Simulation summary

Formula	Case	Functional	Remark	Length of the shortest gallium–carbon bond [Å]	Distance from Ga to its farthest bonded C neighbor [Å]	Adsorbate–surface Ga–O bond length [Å]	Height relative to the topmost heavy atom of the surface before adsorption [Å]
hydroxylated monoclinic ZrO2(-111) surface (4.5 bridging OH/nm²)	Ga atom (bonded to 3 C, and to O of the surface) of intact adsorbed GaMe3, 0.75 nm⁻² coverage	r²SCAN+rVV10	a bond of the surface opens	1.98	2.00	2.04	1.9